Computed values

PET-OMat-S (machine-learned potential) gives Ga3 In2 P5 [No. 160] an average volume per atom of 23 A^3/atom.
SCAN predicts that the Sb_Se defect (site 2 of 3) in Mo2 S1 Se3 [No. 156] (1 in 12) has a computed largest energy gap near the Fermi level of 0.588 eV and a computed HOMO-LUMO energy gap ΔEHL of 0.000 eV.
r2SCAN predicts that the B_C defect (site 2 of 2) in C1 Mo1 N1 Ti1 [No. 156] (1 in 8) has a substitution energy of 0.8 eV.
PBEsol gives Ge2 Ni3 Pt3 Si1 [No. 6] an a-axis lattice constant of 6.254 Å, a unit cell dimension b of 3.478 Å, a c-axis lattice parameter of 6.318 Å, a mass per unit volume of 12.94 g/cm^3, a nearest-neighbor distance averaged over all atoms of 2.362 Å and a lattice parameter β (conventional cell) of 119.2 degrees.
LDA gives the (0001) surface of phenacite-type Ge₃N₄ (7.7 Å film) a computed minimum vertical band gap of 0.781 eV.
LDA predicts that a nanosheet of Cd1 Cl2 [No. 166] (3 layers) has an ionization potential of 8.1 eV.
PBEsol+D3 predicts that Ge1 Mg1 N2 [No. 156] has a G_VRH of 65.54 GPa, a Young's modulus E in the Hill approximation of 168.8 GPa, an elastic stiffness constant C11 of 239.2 GPa, an elastic stiffness constant C12 of 94.47 GPa, an elastic stiffness constant C13 of 60.87 GPa and an elastic stiffness constant C33 of 279.5 GPa.
LDA gives a nanosheet of Ge1 P1 [No. 12] (3 layers) a directionally averaged hole effective mass (harmonic mean) of 0.280 m₀.